Computed values

We ran r2SCAN on intermetallic YIrGa [Pnma] and found that its Ir–Ga nearest-neighbor distance is 2.60 angstrom and its Y–Ir nearest-neighbor distance is 2.87 angstrom.
When ScSb2 [Pnma] is calculated with r2SCAN, the nearest-neighbour Sb–Sb distance is 2.99 angstrom and the Sc–Sb nearest-neighbor distance is 3.03 angstrom.
When Ca2Ni3RhSi4 [P-4m2] is calculated with r2SCAN, the Ni–Si nearest-neighbor distance is 2.33 angstrom, the Rh–Si nearest-neighbor distance is 2.37 angstrom and the Ca–Ni nearest-neighbor distance is 3.00 angstrom.
We ran r2SCAN on intermetallic Sr₂RhIrZn₆ [R3̄m] and found that its Rh–Zn nearest-neighbor distance is 2.40 angstrom, its Ir–Zn nearest-neighbor distance is 2.44 angstrom and its Sr–Zn nearest-neighbor distance is 3.37 angstrom.
When RbGaI2 [R-3m] is calculated with r2SCAN+rVV10, the Ga–I nearest-neighbor distance is 3.33 angstrom and the Rb–I nearest-neighbor distance is 3.60 angstrom.
We ran r2SCAN on O₂₈S₈SiSr₂ [P2₁/c] and found that its S–O nearest-neighbor distance is 1.42 angstrom, its Si–O nearest-neighbor distance is 1.77 angstrom and its Sr–O nearest-neighbor distance is 2.52 angstrom.
When Zr2Ru5GaSi2 [P4/mbm] is calculated with r2SCAN, the Ru–Si nearest-neighbor distance is 2.34 angstrom, the Ru–Ga nearest-neighbor distance is 2.64 angstrom and the Zr–Si nearest-neighbor distance is 2.72 angstrom.
When Br₄F₂IrRb₂ [I4/mmm] is calculated with r2SCAN+rVV10, the Ir–F nearest-neighbor distance is 1.94 angstrom, the Ir–Br nearest-neighbor distance is 2.48 angstrom and the Rb–Br nearest-neighbor distance is 3.49 angstrom.
We ran r2SCAN+rVV10 on Ba₃TiP₃ (barium titanium phosphide) [Cmce] and found that its Ti–P nearest-neighbor distance is 2.41 angstrom and its Ba–P nearest-neighbor distance is 3.18 angstrom.
We ran r2SCAN on Sc4AsTe3 [I4/mmm] and found that its Sc–As nearest-neighbor distance is 2.61 angstrom and its Sc–Te nearest-neighbor distance is 2.88 angstrom.
We ran r2SCAN on BaIn8 [I4/mmm] and found that its nearest-neighbour In–In distance is 3.06 angstrom and its Ba–In nearest-neighbor distance is 3.56 angstrom.
We ran r2SCAN on intermetallic V₂WRu₃ [P4/mmm] and found that its V–Ru nearest-neighbor distance is 2.51 angstrom and its W–Ru nearest-neighbor distance is 2.81 angstrom.
We ran r2SCAN on Bi₆Ca₅Cl₁₂O₈ [Immm] and found that its Bi–O nearest-neighbor distance is 2.25 angstrom, its Ca–O nearest-neighbor distance is 2.38 angstrom, its Ca–Cl nearest-neighbor distance is 2.57 angstrom and its Bi–Cl nearest-neighbor distance is 3.07 angstrom.
We ran r2SCAN+rVV10 on C₁₂H₈FeMoN₂O₄ [P2₁/m] and found that its H–C nearest-neighbor distance is 1.08 angstrom, its N–C nearest-neighbor distance is 1.33 angstrom, its nearest-neighbour C–C distance is 1.36 angstrom, its Mo–O nearest-neighbor distance is 1.72 angstrom and its Fe–O nearest-neighbor distance is 1.95 angstrom.
We ran r2SCAN on AgCoS₂ (silver cobalt sulfide) [P6₃/mmc] and found that its Co–S nearest-neighbor distance is 2.25 angstrom and its Ag–S nearest-neighbor distance is 2.38 angstrom.
We ran r2SCAN+U+rVV10 on TlMgVCl6 [C2/c] and found that its V–Cl nearest-neighbor distance is 2.38 angstrom, its Mg–Cl nearest-neighbor distance is 2.48 angstrom and its Tl–Cl nearest-neighbor distance is 3.14 angstrom.
We ran r2SCAN on C₃Ge₃Hf₂V₄ [C2/c] and found that its V–C nearest-neighbor distance is 2.04 angstrom, its Hf–C nearest-neighbor distance is 2.24 angstrom and its V–Ge nearest-neighbor distance is 2.66 angstrom.
When silicon diselenide (SiSe₂) [P2₁/c] is calculated with r2SCAN+rVV10, the Si–Se nearest-neighbor distance is 2.27 angstrom.
We ran r2SCAN on intermetallic Y₃Ir₂Zn [P4/mmm] and found that its Y–Ir nearest-neighbor distance is 2.94 angstrom and its Y–Zn nearest-neighbor distance is 3.08 angstrom.
We ran r2SCAN+rVV10 on Rb₃La₂NdTe₆ (rubidium lanthanum neodymium telluride) [C2/m] and found that its Nd–Te nearest-neighbor distance is 3.20 angstrom, its La–Te nearest-neighbor distance is 3.24 angstrom and its Rb–Te nearest-neighbor distance is 3.63 angstrom.
We ran r2SCAN+rVV10 on C17H13F3O2S [P-1] and found that its H–O nearest-neighbor distance is 1.01 angstrom, its C–H nearest-neighbor distance is 1.08 angstrom, its C–O nearest-neighbor distance is 1.24 angstrom, its nearest-neighbour C–C distance is 1.34 angstrom, its C–F nearest-neighbor distance is 1.35 angstrom and its C–S nearest-neighbor distance is 1.77 angstrom.
When Zr2Pd4Au3 [C2/m] is calculated with r2SCAN, the Pd–Au nearest-neighbor distance is 2.82 angstrom, the Zr–Pd nearest-neighbor distance is 2.83 angstrom and the nearest-neighbour Au–Au distance is 2.84 angstrom.
We ran r2SCAN+rVV10 on C₆H₄IN₃ [Cmce] and found that its H–N nearest-neighbor distance is 1.02 angstrom, its C–H nearest-neighbor distance is 1.09 angstrom, its nearest-neighbour C–C distance is 1.22 angstrom, its C–N nearest-neighbor distance is 1.32 angstrom and its C–I nearest-neighbor distance is 1.98 angstrom.
We ran r2SCAN on La₂YSi₂ (lanthanum yttrium silicide) [P4/mbm] and found that its Y–Si nearest-neighbor distance is 3.02 angstrom and its La–Si nearest-neighbor distance is 3.07 angstrom.